Simulation summary

crystal	case	method	result
first-order saddle point on the gas-phase potential energy surface for Si(CH₃)₃(OCH₃) + Si(CH₃)(OSiH₃)₃ → Si(CH₃)₄ + Si(OCH₃)(OSiH₃)₃	singlet path; second reactant: a molecular model of a methyl; surface modeled: a low-k organosilicate	ωB97X-D3(BJ)	absolute frequency of the imaginary mode 216 cm-1; silicon–silicon distance for the additional bond joining the two reactants 2.82 Å; Mayer bond order (MBO) of the additional Si···Si interaction between the reactants 0.14; net Hirshfeld charge on the first reactant moiety 0.10 e
transition state of the gas-phase silylation Ti(N(CH3)2)2Cl2 + SiH4 → Ti(N(CH3)2)(SiH3)Cl2 + HN(CH3)2	singlet pathway	ωB97X-D3(BJ)	absolute frequency of the imaginary mode 1415 cm-1; d(Ti–H) of the additional bond between the reactants 1.90 Å; MBO(Ti–H) for the additional bond between reactants 1 and 2 0.23; net Hirshfeld charge on the first reactant moiety 0.06 e